{"formula": "diamond-cubic Ge", "sg": "Fd-3m", "case": "neutral F interstitial, 32-atom cell, from the pure elements", "xc": "PBE+D3(BJ)", "defect formation energy [eV]": -1.81}
{"formula": "M'-type YTaO4", "case": "neutral Y vacancy, 24-site supercell", "xc": "r²SCAN+rVV10", "total magnetic moment per cell [Bohr magnetons]": 3, "largest single-site spin moment (m_max) [Bohr magnetons]": 0.540}